{"formula": "ordered Sn2Ge2H3Cl5", "sg": "P-1, No. 2", "xc": "mBJ", "electron band mass [m₀]": 2.25}
{"formula": "CaNiCl6", "sg": "R-3, No. 148", "xc": "PET-OMAD-S (machine-learned potential)", "compression modulus [GPa]": 30}
{"formula": "Ga2BN3", "sg": "Imm2, No. 44", "case": "P = 10 GPa", "xc": "WC", "wavenumber of the lowest-lying optical phonon at the Brillouin zone centre (negative if imaginary) [1/cm]": 183.5}
{"formula": "CoCuAl2", "sg": "I4/mmm, No. 139", "case": "uniaxial strain ∥ [110]: -2%", "xc": "r2SCAN", "average lateral strain [%]": 0.755}
{"formula": "In2Si2O7", "sg": "P21/m, No. 11", "case": "uniaxial strain ∥ [100]: +1.5%", "xc": "HSE06", "calculated minimum direct energy gap [eV]": 4.335}
{"formula": "Ir3Rh3Pt2Al8", "sg": "Fmm2, No. 42", "case": "Fmm2 ordering, 57% unlike pairs", "xc": "r2SCAN", "electronic DOS in a window of about ±0.4 eV centered on the Fermi energy [states/eV per atom]": 0.257}
{"formula": "Ta5Mn4Ni", "sg": "P4/mmm, No. 123", "xc": "optB86b-vdW", "electronic DOS in a window of about ±0.2 eV centered on the Fermi energy [states/eV per atom]": 0.620}
{"formula": "C2ClNO", "sg": "P-1, No. 2", "case": "P = 1 GPa", "xc": "MGGAC", "calculated minimum direct energy gap [eV]": 4.062}
{"formula": "La7YO12", "sg": "Pm, No. 6", "case": "(001) biaxial strain, ε_∥ = +1.6%, ε_⊥ = 0", "xc": "SG4", "calculated VBM–CBM gap [eV]": 2.43}
{"formula": "BaPbZr2O6", "sg": "Amm2, No. 38", "xc": "PBEsol", "cell volume per atom [A^3/atom]": 14.5}
{"formula": "Fe3Ir2PdNi6", "sg": "Pmm2, No. 25", "case": "+1.2% (001) biaxial strain", "xc": "PBEsol", "magnetization M [μ_B/atom]": 1.10}
{"formula": "HfNb3Si2C6", "sg": "P3m1, No. 156", "xc": "PET-MAD-S 1.6 (machine-learned potential)", "compression modulus [GPa]": 187}